1. ordered Ba0.75Sr0.25O (Pm-3m): PET-OMAD-S (machine-learned potential) volume 20.0 Å^3/atom